First-principles data

A neutral Rh vacancy in Rh3Cu5 in R-3m (32-atom cell, Rh-rich) was studied in HSE (remark: doubtful: it includes the strain energy of another functional's geometry), where its formation energy equals 1.08 eV.
A neutral He interstitial in LaGe3 in R-3m (48-atom cell, Ge-rich) was studied in GGA-PBEsol, where its formation energy equals 2.15 eV.
A neutral V vacancy in VMo2CrN4 in P3m1 (32-atom cell, from the pure elements) was studied in MACE-MPA-0 (machine-learned potential), where its formation energy equals 2.48 eV.
Within PET-OMat-S+D3(BJ) (machine-learned potential), a neutral As-on-In antisite (AsIn) (next to 2 As and 2 P) in In2Ga4P3As3 in P1 (24 atoms per supercell, pure elements as reference) is found to have a formation energy of 1.49 eV.